a free monolayer of h-BN was studied in HSE06//r²SCAN+rVV10 (remark: a thin slab's edges, which may be those of its other face), where its valence band maximum relative to the vacuum level equals -6.57 eV. amorphous Si3N4 with 4.3 F and 4.3 NH per nm² was studied in HSE06//r²SCAN+rVV10 (remark: one small patch, and a learned potential made the glass; the surface is metastable, as it has a lower form; a thin slab's edges, which may be those of its other face), where its valence band maximum relative to the vacuum level equals -6.89 eV and its conduction band minimum relative to the vacuum level equals -1.94 eV. Si0.5Ge0.5(100)-(2×1), with one H on each dimer atom was studied in r²SCAN+rVV10 (remark: one random arrangement of the alloy; a thin slab's edges, which may be those of its other face), where its valence band maximum relative to the vacuum level equals -5.02 eV and its conduction band minimum relative to the vacuum level equals -3.58 eV. fluorinated rutile GeO2(110), with 5.6 terminal F and 5.6 bridging F per nm² was studied in r²SCAN+rVV10 (remark: a thin slab's edges, which may be those of its other face), where its valence band maximum relative to the vacuum level equals -9.73 eV and its conduction band minimum relative to the vacuum level equals -6.95 eV. Within rev-vdW-DF2, free-standing monolayer phosphorene (remark: such values missed their lab check) is found to have a valence band maximum relative to the vacuum level of -5.16 eV. free-standing monolayer WSi2N4 was studied in HSE (remark: such values missed their lab check), where its valence band maximum relative to the vacuum level equals -5.48 eV. Within HSE06//r²SCAN+rVV10, bare tetragonal SrTiO3(001), TiO2-ended (remark: the real surface's reconstruction is left out; a thin slab's edges, which may be those of its other face) is found to have a valence band maximum relative to the vacuum level of -6.16 eV and a conduction band minimum relative to the vacuum level of -3.30 eV. hydroxylated bixbyite In2O3(111), with 3.4 bridging OH per nm² was studied in r²SCAN+rVV10 (remark: a thin slab's edges, which may be those of its other face), where its valence band maximum relative to the vacuum level equals -5.77 eV and its conduction band minimum relative to the vacuum level equals -4.00 eV. Within r²SCAN+rVV10, hydroxylated wurtzite ZnO(0001), with 5.6 bridging OH per nm² (remark: the slab has an unscreened polarization field; a thin slab's edges, which may be those of its other face) is found to have a valence band maximum relative to the vacuum level of -4.22 eV and a conduction band minimum relative to the vacuum level of -2.65 eV. free-standing monolayer 1T-PtSe2 was studied in HSE (remark: such values missed their lab check), where its valence band maximum relative to the vacuum level equals -6.13 eV. monolayer MoS2 under 3% of biaxial tension was studied in r²SCAN+rVV10 (remark: a thin slab's edges, which may be those of its other face), where its valence band maximum relative to the vacuum level equals -5.96 eV and its conduction band minimum relative to the vacuum level equals -4.88 eV. Within r²SCAN+rVV10, bare α-Al2O3(0001) (remark: a thin slab's edges, which may be those of its other face) is found to have a valence band maximum relative to the vacuum level of -6.64 eV and a conduction band minimum relative to the vacuum level of -1.28 eV. free-standing monolayer 1T-PtS2 was studied in r²SCAN+rVV10 (remark: such values missed their lab check), where its valence band maximum relative to the vacuum level equals -6.68 eV. hydroxylated hexagonal La2O3(0001), with 10.0 OH per nm² was studied in HSE06//r²SCAN+rVV10 (remark: one of several forms of this termination; the surface is metastable, as it has a lower form; a thin slab's edges, which may be those of its other face), where its valence band maximum relative to the vacuum level equals -5.20 eV. free-standing monolayer ZrNCl (β) was studied in r²SCAN+rVV10 with spin–orbit coupling (remark: such values missed their lab check), where its valence band maximum relative to the vacuum level equals -6.95 eV. aminated monoclinic HfO2(001), with 3.8 bridging NH2 and 3.8 bridging OH per nm² was studied in r²SCAN+rVV10 (remark: the surface is metastable, as it has a lower form; a thin slab's edges, which may be those of its other face), where its valence band maximum relative to the vacuum level equals -5.90 eV and its conduction band minimum relative to the vacuum level equals -1.75 eV. Within HSE06//r²SCAN+rVV10, Ge(100)-(2×1), with one Cl on each dimer atom (remark: a thin slab's edges, which may be those of its other face) is found to have a valence band maximum relative to the vacuum level of -6.63 eV and a conduction band minimum relative to the vacuum level of -4.96 eV. free-standing monolayer GeS (puckered) was studied in r²SCAN+rVV10 (remark: such values missed their lab check), where its valence band maximum relative to the vacuum level equals -5.34 eV. α-quartz SiO2(0001) with 9.7 F per nm² was studied in r²SCAN+rVV10 (remark: this level lies at the slab's back; a thin slab's edges, which may be those of its other face), where its valence band maximum relative to the vacuum level equals -9.33 eV. Within r²SCAN+rVV10 with spin–orbit coupling, free-standing monolayer SnS (puckered) (remark: such values missed their lab check) is found to have a valence band maximum relative to the vacuum level of -4.96 eV. 4H-SiC(0001), with one OH on each top Si atom was studied in HSE06//r²SCAN+rVV10 (remark: an idealized termination; a thin slab's edges, which may be those of its other face), where its valence band maximum relative to the vacuum level equals -6.27 eV and its conduction band minimum relative to the vacuum level equals -2.91 eV. Within HSE06//r²SCAN+rVV10, fluorinated β-Ga2O3(010), with 2.9 terminal F and 8.7 bridging F per nm² (remark: the surface is metastable, as it has a lower form; a thin slab's edges, which may be those of its other face) is found to have a valence band maximum relative to the vacuum level of -9.82 eV and a conduction band minimum relative to the vacuum level of -5.24 eV. Within HSE06//r²SCAN+rVV10, Si(110), with one H on each top Si atom (remark: a thin slab's edges, which may be those of its other face) is found to have a valence band maximum relative to the vacuum level of -5.05 eV and a conduction band minimum relative to the vacuum level of -3.40 eV. Within r²SCAN+rVV10 with spin–orbit coupling, free-standing monolayer InSe (remark: such values missed their lab check) is found to have a valence band maximum relative to the vacuum level of -6.24 eV. free-standing monolayer 2H-WTe2 was studied in r²SCAN+rVV10 with spin–orbit coupling (remark: such values missed their lab check), where its valence band maximum relative to the vacuum level equals -4.59 eV. bare zinc-blende ZnS(110) was studied in r²SCAN+rVV10 (remark: a thin slab's edges, which may be those of its other face), where its valence band maximum relative to the vacuum level equals -6.30 eV and its conduction band minimum relative to the vacuum level equals -3.37 eV. Within r²SCAN+rVV10 with spin–orbit coupling, free-standing monolayer WSSe (Janus 2H) (remark: such values missed their lab check) is found to have a valence band maximum relative to the vacuum level of -5.43 eV. Within HSE06//r²SCAN+rVV10, AlN(0001), with OH on three in four of the top Al atoms and H2O on the rest (remark: the slab has an unscreened polarization field; the surface is metastable, as it has a lower form; a thin slab's edges, which may be those of its other face) is found to have a valence band maximum relative to the vacuum level of -7.54 eV. hydroxylated rutile SnO2(110), with 4.7 terminal OH and 4.7 bridging OH per nm² was studied in HSE06//r²SCAN+rVV10 (remark: a thin slab's edges, which may be those of its other face), where its valence band maximum relative to the vacuum level equals -8.39 eV and its conduction band minimum relative to the vacuum level equals -5.00 eV. Within r²SCAN+rVV10, InP(100)-(2×2), ending in P dimers with one H each (remark: a thin slab's edges, which may be those of its other face) is found to have a valence band maximum relative to the vacuum level of -4.93 eV and a conduction band minimum relative to the vacuum level of -3.90 eV. Within HSE06//r²SCAN+rVV10, bare diamond(100), with symmetric dimers (2×1) (remark: a thin slab's edges, which may be those of its other face) is found to have a valence band maximum relative to the vacuum level of -6.29 eV and a conduction band minimum relative to the vacuum level of -3.85 eV. free-standing monolayer WSe2 (2H) under 2% biaxial tension was studied in HSE (remark: such values missed their lab check), where its valence band maximum relative to the vacuum level equals -5.56 eV.